PBE0-D3(BJ)//ωB97X-D3(BJ) predicts that the gas-phase ion-pair formation e⁻ + ScEt2(OH) → ScEt2⁺ (rearranged) + OH⁻ + e⁻ (remark: not checked against measurements) has a thermochemical reaction threshold ΔE(0 K) of 9.18 eV. r2SCAN on HSE06 geometries gives silicon-site mercury (Hg_{Si}) in 4H-carborundum (4H polytype, charge -1, spin 1/2, on the hexagonal site of Si, about C1 symmetry, nucleus: Si with 4 C at 1.85 to 1.90 Å, 5.01 Å from the atom with the most spin) a local spin population from Voronoi analysis of 0.012 electrons. HSE06 gives the carbon–yttrium complex (C_{O}–Y_{Zr}) in hafnium zirconate (HfZrO4) in No. 7 (polar orthorhombic phase, Hf and Zr in alternate (001) planes, charge +2, spin 1/2, on the O site with 2 Hf and 2 Zr at a mean 2.19 Å, about C1 symmetry, nucleus: O with 1 C at 1.38 Å, 2 Zr at 2.16 to 2.50 Å and 1 Hf at 2.30 Å, 1.38 Å from the atom with the most spin) an atomic p spin population ρp (PAW sphere) of 0.062 electrons. HSE06 on r2SCAN geometries gives a Zn atom (bonded to 4 O and 1 H; to 4 O without the defect; 2.16 Å from the defect) at interstitial H (charge -1; as H on metal; nearest metals Ga at 1.5 Å, Zn at 2.2 Å, Ga at 2.7 Å, Ga at 3.2 Å and Zn at 3.7 Å) in amorphous GaZnO_x (Ga/Zn = 2/1) (remark: such values missed their lab check; a learned potential made the glass; usually not the lowest form at this charge) a ⁶⁷Zn C_Q of -18.6 MHz. RPBE on r2SCAN geometries gives zinc in an interstitial position (Zn_{i}) in hexagonal tantalum diboride (TaB2) in No. 191 (remark: not checked against measurements; it pushes an atom of B off its site) a solution energy of Zn relative to bulk Zn of 7.30 eV. DD-RSH-CAM gives sodium in an interstitial position (Na_{i}) in orthorhombic antimony(III) sulfide (remark: the carriers may be the host's own; a lower state may be missing; a further charge may be stable; this method missed its lab check) an only stable charge state of 1 e. HSE06 predicts that Al on Hf's site next to Ta on Hf's site in monoclinic HfO2 in P21/c (charge +1, spin 1/2, about C1 symmetry, nucleus: O with 3 Hf at 2.03 to 2.16 Å, 2.76 Å from the atom with the most spin) (remark: a lower, rearranged state exists) has an isotropic hyperfine parameter a for ¹⁷O of -8.43 MHz, an anisotropic part b of the ¹⁷O hyperfine interaction (A∥ = a_iso + 2b) of -7.02 MHz, a CQ(¹⁷O) of 1.30 MHz, an asymmetry parameter η of 0.68, a local spin population from Voronoi analysis of 0.038 electrons and a s contribution to the site's PAW-sphere spin magnetisation of 0.001 electrons. PBEsol on r2SCAN geometries gives a tin substitutional (Sn_{Os}) in hexagonal osmium (Os) in No. 194 (remark: not checked against measurements) a solution energy of Sn relative to bulk Sn of 1.93 eV. PBEsol on HSE06 geometries gives Ga on As's site next to Te on As's site in zinc-blende GaAs in F-43m (charge 0, spin 1/2, about Cs symmetry, nucleus: Ga with 4 As at 2.46 Å, 6.18 Å from the atom with the most spin) (remark: the isotropic part lacks core polarization) a ⁶⁹Ga isotropic hyperfine coupling of 40.5 MHz and a b(⁶⁹Ga) (axial hf term, A∥ = a + 2b) of 6.78 MHz. r2SCAN predicts that Nb at the Σ11 (113)[1-10] symmetric tilt grain boundary of fcc Ir (solute coverage of one atom per 0.86 nm²) (remark: only its sign was checked against measurements) has a solute-induced change in the work of separation per solute atom in the Rice-Wang model, lowest-energy site on either fracture surface (negative = embrittling) of 0.07 eV and a Δ(2γ_int), solute at its most stable site on either fracture surface of 0.01 J/m². r2SCAN+rVV10 predicts that the reaction SiH4(g) + Cl* → SiH3* + HCl(g) (exchange with a surface group; the two bonds swap partners) at a surface Si atom on Cl-passivated Si(111) (1.15 nm² supercell) has a Si···Si distance at the TS (bond formation) of 2.59 Å, a TS bond length of the new H-Cl bond of 1.61 Å, a saddle-point distance R(Si···H) of the bond broken in the reaction of 1.65 Å, a saddle-point distance R(Si···Cl) of the bond broken in the reaction of 3.01 Å and a lower limit on νi of the TS imaginary mode of 707 cm⁻¹. r2SCAN ΔSCF on r2SCAN+rVV10 geometries gives an N atom (bonded to 2 C and Si) of intact adsorbed SiH3(NiPr2) on pristine tungsten (110) substrate (surface coverage 0.88 nm⁻²) (remark: its lab check passed, but had no case like this; partly dissociated, with a bond stretched by over 18%; at best metastable, as a reacted form is lower) a N 1s core-level binding energy (CLBE, Fermi-level reference, aligned to one measured peak) of 397.99 eV. HSE06 ΔSCF on r2SCAN+rVV10 geometries predicts that a Cl atom (in Cl5Si2; bonded to Si; Cl-Si 2.07 Å; one of 4 alike) of reacted Si2Cl6 (split into Cl5Si2 (on Ge) and Cl (on Si)) on clean, dimerized Si0.5Ge0.5(100) with p(2x2) dimer buckling (surface coverage 0.82 nm⁻²) (remark: not checked against measurements; one random arrangement of the alloy; other products may be lower) has a Cl 2p3/2 core-electron binding energy shift (ΔCEBE) relative to Cl bound to Si in an isolated Si2Cl6 molecule of -1.76 eV. harmonic transition-state theory on optB88-vdW//rev-vdW-DF2 predicts that the HfSi(210) surface reaction SiFI* → SiF* + I* (Si-terminated slab, cell edges b < c < a) (remark: the same calculation in rev-vdW-DF2 missed its lab check on barriers) has a decadic logarithm of the forward rate coefficient in s⁻¹ at 200 °C of 8.5, a decadic logarithm of the forward rate coefficient in s⁻¹ at 300 °C of 9.3, a decadic logarithm of the forward rate coefficient in s⁻¹ at 400 °C of 9.8 and a log10 of the reverse rate coefficient in s⁻¹ per surface site at 300 °C, for unit coverages of the reacting species of 8.5. PBEsol + non-self-consistent spin-orbit coupling on rescaled r2SCAN geometries gives a freestanding 0.46-nm-diameter nanowire oriented along the [100] direction of cubic niobium metal (Nb) in No. 229 (3-atom repeat unit, axial transport at 300 K) (remark: not checked against measurements; functionals differ widely on its moments) a conductance in the ballistic limit of 3.74 G₀, a specific ballistic conductance Gb/A of 1.79 ×10¹⁵ S/m², a (G_bal/A)/(G_bal/A)_bulk of 0.906 and a ratio of electrical conductivity to that of the bulk for a common constant relaxation time of 0.812. r2SCAN on HSE06 geometries gives Mg on C's site next to interstitial H in C in Fd-3m (charge 0, spin 1/2, about Cs symmetry, nucleus: Mg with 1 H at 1.56 Å and 10 C at 1.80 to 2.49 Å, part of the defect, 1.8 Å from the atom with the most spin) (remark: the sign means little, as η is near 1) a ²⁵Mg NQCC of -28.5 MHz.